DFT results

r2SCAN+rVV10 run on a shorted capacitor of tetragonal (P4mm) PbTiO3 (001) between MoO2-ended SrMoO3(001) electrodes, 17 cation planes thick, ending in PbO, cubic perovskite SrMoO3 strained to fit the film, abrupt single-domain model (remark: the same calculation in HSE06 missed its lab check; sensitive to the k-mesh; carriers spilled into the film in r2SCAN+rVV10, so barriers and fields reflect a pinned band edge, not the interface) finished: φBn at the interface where P points from the electrode into the film = 0.30 eV, Φn (P pointing toward the interface) = -0.58 eV, Schottky barrier for holes ΦBp (P away from the contact) = 1.68 eV, hole barrier Φh at the interface with positive bound polarization charge = 2.57 eV
HSE06 band edges on the r2SCAN+rVV10 line-up run on polar o-phase (Pca21) HfO₂ (111) layer between two grounded Ir (111) contacts, 6 cation planes thick, fcc Ir strained to fit the film, abrupt single-domain model, polarization counted from cubic fluorite (remark: this method missed its lab check) finished: φBn at the interface where P points from the electrode into the film = 2.87 eV, Φn (P pointing toward the interface) = 3.01 eV, Schottky barrier for holes ΦBp (P away from the contact) = 3.23 eV, hole barrier Φh at the interface with positive bound polarization charge = 3.09 eV
LDA on r2SCAN+rVV10 geometries run on a shorted capacitor of tetragonal (P4mm) BaTiO3 (001) between SrO-ended SrRuO3(001) electrodes, 17 cation planes thick, ending in TiO2, at -2% biaxial strain, cubic perovskite SrRuO3 strained to fit the film, abrupt single-domain model (remark: the same calculation in HSE06 missed its lab check; sensitive to spin; a band edge is near the Fermi level in r2SCAN+rVV10, so carriers may spill into the film) finished: φBn at the interface where P points from the electrode into the film = 1.00 eV, Φn (P pointing toward the interface) = -0.10 eV, Schottky barrier for holes ΦBp (P away from the contact) = 0.80 eV, hole barrier Φh at the interface with positive bound polarization charge = 1.90 eV
PBEsol on r2SCAN+rVV10 geometries run on (0001)-oriented wurtzite Al₀.₆₇Sc₀.₃₃N between shorted (111)-oriented platinum electrodes, 6 cation planes thick, ordered alloy with zigzag chains of the rarer cation, fcc Pt strained to fit the film, abrupt single-domain model (remark: the same calculation in HSE06 missed its lab check; the film is so thin that its interfaces distort its middle) finished: φBn at the interface where P points from the electrode into the film = 1.66 eV, Φn (P pointing toward the interface) = 1.86 eV, Schottky barrier for holes ΦBp (P away from the contact) = 1.20 eV, hole barrier Φh at the interface with positive bound polarization charge = 1.00 eV
TASK on r2SCAN+rVV10 geometries run on wurtzite Al₀.₆₇Sc₀.₃₃N(0001) film sandwiched between Ti-terminated TiN(111) electrodes under short-circuit conditions, 8 cation planes thick, ordered alloy with zigzag chains of the rarer cation, rock-salt TiN strained to fit the film, abrupt single-domain model (remark: the same calculation in HSE06 missed its lab check; the electrode is strained by up to 5.6%) finished: φBn at the interface where P points from the electrode into the film = 0.99 eV, Φn (P pointing toward the interface) = 2.12 eV, Schottky barrier for holes ΦBp (P away from the contact) = 3.06 eV, hole barrier Φh at the interface with positive bound polarization charge = 1.93 eV
r2SCAN+rVV10 run on short-circuited Pt(111)/ZrO₂(001)/Pt(111) capacitor with a polar Pca2_1 film, 8 cation planes thick, fcc Pt strained to fit the film, abrupt single-domain model, polarization counted from cubic fluorite (remark: the same calculation in HSE06 missed its lab check; the electrode is strained by up to 5.3%; an electrode reconstructed) finished: φBn at the interface where P points from the electrode into the film = 2.62 eV, Φn (P pointing toward the interface) = 2.72 eV, Schottky barrier for holes ΦBp (P away from the contact) = 1.76 eV, hole barrier Φh at the interface with positive bound polarization charge = 1.67 eV
RPBE on r2SCAN+rVV10 geometries run on short-circuited Hf(0001)/HfO₂(001)/Hf(0001) capacitor with a polar Pca2_1 film, 8 cation planes thick, hcp Hf strained to fit the film, abrupt single-domain model, polarization counted from cubic fluorite (remark: the same calculation in HSE06 missed its lab check; the electrode is strained by up to 5.6%) finished: φBn at the interface where P points from the electrode into the film = 1.16 eV, Φn (P pointing toward the interface) = 1.58 eV, Schottky barrier for holes ΦBp (P away from the contact) = 3.43 eV, hole barrier Φh at the interface with positive bound polarization charge = 3.01 eV
PBEsol with a finer k-mesh on r2SCAN+rVV10 geometries run on short-circuited Rh(111)/Hf₀.₅Zr₀.₅O₂(001)/Rh(111) capacitor with a polar Pca2_1 film, 8 cation planes thick, ordered alloy, fcc Rh strained to fit the film, abrupt single-domain model, polarization counted from cubic fluorite (remark: the same calculation in HSE06 missed its lab check; the electrode is strained by up to 5.4%) finished: φBn at the interface where P points from the electrode into the film = 2.05 eV, Φn (P pointing toward the interface) = 2.28 eV, Schottky barrier for holes ΦBp (P away from the contact) = 2.00 eV, hole barrier Φh at the interface with positive bound polarization charge = 1.77 eV
r2SCAN+rVV10 run on ferroelectric Pca2_1 HfO₂(001) film sandwiched between N-terminated VN(111) electrodes under short-circuit conditions, 8 cation planes thick, rock-salt VN strained to fit the film, abrupt single-domain model, polarization counted from cubic fluorite (remark: the same calculation in HSE06 missed its lab check; an electrode reconstructed) finished: φBn at the interface where P points from the electrode into the film = 2.54 eV, Φn (P pointing toward the interface) = 4.11 eV, Schottky barrier for holes ΦBp (P away from the contact) = 2.54 eV, hole barrier Φh at the interface with positive bound polarization charge = 0.97 eV
RPBE on r2SCAN+rVV10 geometries run on a shorted capacitor of polar (Pca21) Hf0.5Zr0.5O2 (001) between Mo(110) electrodes, 8 cation planes thick, ordered alloy, bcc Mo strained to fit the film, abrupt single-domain model, polarization counted from cubic fluorite, with 1 O removed for each outermost cation at its top interface, polarized away from the top interface (remark: the same calculation in HSE06 missed its lab check) finished: φBn at the interface where P points from the electrode into the film = 1.22 eV, Φn (P pointing toward the interface) = 1.37 eV, Schottky barrier for holes ΦBp (P away from the contact) = 2.93 eV, hole barrier Φh at the interface with positive bound polarization charge = 2.78 eV
HSE06 band edges on the r2SCAN+rVV10 line-up run on polar orthorhombic ZrO₂(111) thin film (space group Pca2_1) with vanadium-terminated VN(111) top and bottom electrodes shorted together, 6 cation planes thick, rock-salt VN strained to fit the film, abrupt single-domain model, polarization counted from cubic fluorite (remark: this method missed its lab check; the electrode is strained by up to 6.5%; an electrode reconstructed; the film became distorted at an interface) finished: φBn at the interface where P points from the electrode into the film = 1.12 eV, Φn (P pointing toward the interface) = 1.43 eV, Schottky barrier for holes ΦBp (P away from the contact) = 4.39 eV, hole barrier Φh at the interface with positive bound polarization charge = 4.08 eV
TASK on r2SCAN+rVV10 geometries run on ferroelectric Pca2_1 Hf₀.₅Zr₀.₅O₂(001) film sandwiched between Ti-terminated TiN(111) electrodes under short-circuit conditions, 8 cation planes thick, ordered alloy, rock-salt TiN strained to fit the film, abrupt single-domain model, polarization counted from cubic fluorite, with 1/6 O removed for each outermost cation at its top interface, polarized toward the top interface (remark: the same calculation in HSE06 missed its lab check; a band edge is near the Fermi level in r2SCAN+rVV10, so carriers may spill into the film) finished: φBn at the interface where P points from the electrode into the film = 1.06 eV, Φn (P pointing toward the interface) = 0.30 eV, Schottky barrier for holes ΦBp (P away from the contact) = 4.26 eV, hole barrier Φh at the interface with positive bound polarization charge = 5.02 eV
PBEsol on r2SCAN+rVV10 geometries run on short-circuited Ti/wz-AlN/Ti heterostructure with all layers (0001)-oriented, 8 cation planes thick, hcp Ti strained to fit the film, single domain (remark: the same calculation in HSE06 missed its lab check; the electrode is strained by up to 5.9%; an interface reacted) finished: φBn at the interface where P points from the electrode into the film = 1.70 eV, Φn (P pointing toward the interface) = 2.67 eV, Schottky barrier for holes ΦBp (P away from the contact) = 2.55 eV, hole barrier Φh at the interface with positive bound polarization charge = 1.58 eV
RPBE on r2SCAN+rVV10 geometries run on (0001)-oriented wurtzite AlN between shorted (111)-oriented silver electrodes, 8 cation planes thick, fcc Ag strained to fit the film, abrupt single-domain model (remark: the same calculation in HSE06 missed its lab check; the electrode is strained by up to 5.3%; an electrode reconstructed) finished: φBn at the interface where P points from the electrode into the film = 3.37 eV, Φn (P pointing toward the interface) = 2.18 eV, Schottky barrier for holes ΦBp (P away from the contact) = 0.94 eV, hole barrier Φh at the interface with positive bound polarization charge = 2.13 eV
PBEsol on r2SCAN+rVV10 geometries run on ferroelectric Pca2_1 HfO₂(001) film sandwiched between C-terminated TaC(111) electrodes under short-circuit conditions, 8 cation planes thick, rock-salt TaC strained to fit the film, single domain, polarization counted from cubic fluorite (remark: the same calculation in HSE06 missed its lab check; an electrode reconstructed; an interface reacted) finished: φBn at the interface where P points from the electrode into the film = 2.39 eV, Φn (P pointing toward the interface) = 2.80 eV, Schottky barrier for holes ΦBp (P away from the contact) = 2.13 eV, hole barrier Φh at the interface with positive bound polarization charge = 1.71 eV
LDA on r2SCAN+rVV10 geometries run on a shorted capacitor of wurtzite AlN (0001) between O-ended RuO2(101) electrodes, 8 cation planes thick, rutile RuO2 strained to fit the film, single domain (remark: the same calculation in HSE06 missed its lab check; an electrode reconstructed; an interface reacted) finished: φBn at the interface where P points from the electrode into the film = 3.62 eV, Φn (P pointing toward the interface) = 2.39 eV, Schottky barrier for holes ΦBp (P away from the contact) = 0.67 eV, hole barrier Φh at the interface with positive bound polarization charge = 1.89 eV
PBEsol with a finer k-mesh on r2SCAN+rVV10 geometries run on short-circuited Pt(001)/PbTiO₃(001)/Pt(001) capacitor with a tetragonal P4mm film, 21 cation planes thick, ending in TiO2, fcc Pt strained to fit the film, abrupt single-domain model (remark: the same calculation in HSE06 missed its lab check; a band edge may be pinned at the Fermi level) finished: φBn at the interface where P points from the electrode into the film = 0.72 eV, Φn (P pointing toward the interface) = 0.25 eV, Schottky barrier for holes ΦBp (P away from the contact) = 0.97 eV, hole barrier Φh at the interface with positive bound polarization charge = 1.44 eV
LDA on r2SCAN+rVV10 geometries run on wurtzite AlN(0001) capacitor with Ti-terminated TiB₂(0001) electrodes under short-circuit boundary conditions, 8 cation planes thick, AlB2-type TiB2 strained to fit the film, abrupt single-domain model (remark: the same calculation in HSE06 missed its lab check) finished: φBn at the interface where P points from the electrode into the film = 0.49 eV, Φn (P pointing toward the interface) = 2.33 eV, Schottky barrier for holes ΦBp (P away from the contact) = 3.88 eV, hole barrier Φh at the interface with positive bound polarization charge = 2.04 eV
RPBE on r2SCAN+rVV10 geometries run on a shorted capacitor of polar (Pca21) Hf0.5Zr0.5O2 (001) between W(110) electrodes, 8 cation planes thick, ordered alloy, bcc W strained to fit the film, abrupt single-domain model, polarization counted from cubic fluorite, with La in place of all the outermost cations and 1/2 O removed for each outermost cation at its top interface, polarized away from the top interface (remark: the same calculation in HSE06 missed its lab check) finished: φBn at the interface where P points from the electrode into the film = 2.06 eV, Φn (P pointing toward the interface) = 1.71 eV, Schottky barrier for holes ΦBp (P away from the contact) = 2.09 eV, hole barrier Φh at the interface with positive bound polarization charge = 2.44 eV
PBEsol on r2SCAN+rVV10 geometries run on short-circuited Ru(0001)/Hf₀.₅Zr₀.₅O₂(111)/Ru(0001) capacitor with a polar Pca2_1 film, 6 cation planes thick, ordered alloy, hcp Ru strained to fit the film, abrupt single-domain model, polarization counted from cubic fluorite, with 1/4 O added for each outermost cation at its top interface, polarized away from the top interface (remark: the same calculation in HSE06 missed its lab check) finished: φBn at the interface where P points from the electrode into the film = 1.64 eV, Φn (P pointing toward the interface) = 1.74 eV, Schottky barrier for holes ΦBp (P away from the contact) = 2.36 eV, hole barrier Φh at the interface with positive bound polarization charge = 2.27 eV
spin-polarized r2SCAN+rVV10 on geometries relaxed without spin run on wurtzite Al₀.₆₇Sc₀.₃₃N(0001) film sandwiched between Ta-terminated TaC(111) electrodes under short-circuit conditions, 8 cation planes thick, ordered alloy with zigzag chains of the rarer cation, rock-salt TaC strained to fit the film, abrupt single-domain model (remark: the same calculation in HSE06 missed its lab check; carriers spilled into the film in r2SCAN+rVV10, so barriers and fields reflect a pinned band edge, not the interface) finished: φBn at the interface where P points from the electrode into the film = 0.87 eV, Φn (P pointing toward the interface) = -0.37 eV, Schottky barrier for holes ΦBp (P away from the contact) = 2.05 eV, hole barrier Φh at the interface with positive bound polarization charge = 3.29 eV
TASK on r2SCAN+rVV10 geometries run on a shorted capacitor of polar (Pca21) ZrO2 (001) between N-ended WN(0001) electrodes, 8 cation planes thick, NiAs-type WN strained to fit the film, abrupt single-domain model, polarization counted from cubic fluorite (remark: the same calculation in HSE06 missed its lab check; the electrode is strained by up to 6.8%; an electrode reconstructed) finished: φBn at the interface where P points from the electrode into the film = 1.67 eV, Φn (P pointing toward the interface) = 3.48 eV, Schottky barrier for holes ΦBp (P away from the contact) = 3.48 eV, hole barrier Φh at the interface with positive bound polarization charge = 1.67 eV
LDA on r2SCAN+rVV10 geometries run on short-circuited SrRuO₃/PbTiO₃/SrRuO₃ (001) capacitor with a tetragonal P4mm film and SrO-terminated electrodes, 17 cation planes thick, ending in TiO2, cubic perovskite SrRuO3 strained to fit the film, abrupt single-domain model, with Hf in place of all the outermost cations at its top interface, polarized away from the top interface (remark: the same calculation in HSE06 missed its lab check; sensitive to spin; carriers spilled into the film in r2SCAN+rVV10, so barriers and fields reflect a pinned band edge, not the interface) finished: φBn at the interface where P points from the electrode into the film = 0.72 eV, Φn (P pointing toward the interface) = -0.34 eV, Schottky barrier for holes ΦBp (P away from the contact) = 0.85 eV, hole barrier Φh at the interface with positive bound polarization charge = 1.91 eV
TASK on r2SCAN+rVV10 geometries run on polar o-phase (Pca21) Hf₀.₅Zr₀.₅O₂ (111) layer between two grounded Au (111) contacts, 6 cation planes thick, ordered alloy, fcc Au strained to fit the film, abrupt single-domain model, polarization counted from cubic fluorite (remark: the same calculation in HSE06 missed its lab check; the electrode is strained by up to 7.2%; an electrode reconstructed) finished: φBn at the interface where P points from the electrode into the film = 3.00 eV, Φn (P pointing toward the interface) = 2.56 eV, Schottky barrier for holes ΦBp (P away from the contact) = 2.33 eV, hole barrier Φh at the interface with positive bound polarization charge = 2.77 eV